DFT results

| Compound | Space group | Method | Remark | Formation energy [eV atom⁻¹] |
|---|---|---|---|---|
| TiNbN2 | I41/amd | r²SCAN | - | -1.57 |
| AgHg2N | P4/mmm, #123 | MS2 | doubtful: it includes the strain energy of another functional's geometry | 0.91 |
| HfN2Ta | Pmmn, #59 | GGA-PBE | - | -1.39 |
| AlBP2 | P3m1, #156 | MACE-MPA-0 (machine-learned potential) | - | -0.18 |